Computed values

At the PBEsol ΔSCF on r2SCAN+rVV10 geometries level, a surface O atom (bonded to Ir, and to C and Si of the adsorbate; 1.1 Å above the adsorbate-free surface's top heavy atom) beside reacted SiMe3(NMe2) (split into C4H12NSi (on Ir and O) and CH3 (on O)) on Ir(111) with one fcc-bound O atom per four top-layer Ir atoms (2×2 periodicity) (at a coverage of 0.98/nm²) (remark: its lab check passed, but had no case like this; other products may be lower) shows an O 1s core-level binding energy (CLBE, Fermi-level reference, aligned to one measured peak) of 532.48 eV. According to LDA on r2SCAN+rVV10 geometries, a Pca2_1 HfO2 (001) slab in vacuum (6 cation layers) ([001] polar axis, two-sided HF adsorption, 1 per side per 26 Å² cell, sides defined by the as-cut polarization) (remark: not checked against measurements; the film left that phase as it relaxed, and what it became depends on the search; sensitive to the arrangement of H) has a vacuum level difference between the polar faces (positive minus negative) of 1.08 eV. At the ωB97M-V//ωB97X-D3(BJ) level, the gas-phase dissociative electron attachment e⁻ + B(OMe)3 → B(OMe)2 + OCH3⁻ (remark: not checked against measurements) shows a 0 K thermochemical limit for the reaction of 4.33 eV. At the r2SCAN+rVV10 level, a free-standing (0001) film of 4 cation layers cut from hexagonal (P-3m1) La2O3 (Miller indices referred to a 3.9 × 3.9 × 6.1 Å cell, clean surface) (remark: not checked against measurements; the k-mesh can miss a band edge) shows an ionization energy averaged over both surfaces of 5.76 eV, an E_vac − E_CBM averaged over both faces of 1.27 eV and a calculated E_gap (counting any surface states) of 4.49 eV. At the scalar-relativistic r2SCAN level, an isolated I⁰–Hg⁰ atom pair (lowest-lying state found, unrestricted orbitals) shows a net number of unpaired electrons at 0.4 Å of 3, a net number of unpaired electrons at 0.45 Å of 3, a net number of unpaired electrons at 0.5 Å of 3, a net number of unpaired electrons at 0.6 Å of 3, a net number of unpaired electrons at 0.7 Å of 3 and a net number of unpaired electrons at 0.8 Å of 3. At the HSE06 on r2SCAN+rVV10 geometries level, tetragonal (P42/nmc) ZrO2 with Ge on 3.12% of the cation sites (stress-free, one quasi-random Zr31GeO64 cell) (remark: not checked against measurements) shows a HOMO energy relative to the polar Pca2_1 phase, anion-aligned of -0.13 eV and a CBM position referenced to the CBM of the polar Pca21 phase, using anion alignment of 0.13 eV. According to DFT (r2SCAN), an oxygen–zirconium divacancy (V_O–V_Zr) in monoclinic ZrO2 (No. 14) (charge state -2, at the O site coordinated by 3 Zr at 2.05–2.16 Å) (remark: such values missed their lab check, which had only other elements) has a Zr 3d binding energy shift relative to defect-free bulk in the initial-state approximation (single atom 2.7 Å from the defect centre) of -0.47 eV, a Zr 3d binding energy shift relative to defect-free bulk in the initial-state approximation (single atom 3.2 Å from the defect centre) of -0.07 eV, an initial-state Zr 3d BE shift vs. the perfect crystal (avg. of 2 atoms, 3.8 Å from defect center) of -0.70 eV and a Zr 3d binding energy shift relative to defect-free bulk in the initial-state approximation (single atom 4.3 Å from the defect centre) of -0.55 eV. At the HSE06 ΔSCF on r2SCAN+rVV10 geometries level, a Cl atom (bonded to Si of the surface; Cl-surface Si 2.08 Å) of reacted Cl2 (split into 2 × Cl (on Si)) on Si(100)-(2×1), with one Cl on each dimer atom (coverage 0.85 per nm²) (remark: other products may be lower) shows a Cl 2p3/2 binding energy (referenced to the vacuum level of the adsorbate-free surface, calibrated to one measured line) of 204.43 eV.